- Pb2In3Br7 (Cmc21): r²SCAN formation energy -0.89 eV per atom
- ordered CuGa0.5Al0.5S2 (I-4): r²SCAN formation energy -0.84 eV per atom
- MoPd7 (I4/mmm): r²SCAN formation energy -0.06 eV per atom
- SrCoRuO5 (C2/c): r2SCAN+U formation energy -1.77 eV per atom
- Ag2Ga2Se3S (C2): HSE06 formation energy -0.59 eV per atom
- CuFeO3 (R-3): PBE0 formation energy -1.01 eV per atom
- BaPtAuSn2 (P4/nmm): r²SCAN formation energy -0.78 eV per atom
- Y3IrGa3 (Cmcm): r²SCAN formation energy -0.79 eV per atom